[HSE06 on r2SCAN geometries] amorphous In-Zn mixed oxide with a molar In-to-Zn ratio of 1:2, Zn atom (bonded to 4 O at 1.93 to 2.09 Å), undefected host, quenched structure no. 1 (remark: such values missed their lab check; a learned potential made the glass): ⁶⁷Zn NQCC (C_Q) = 22.6 MHz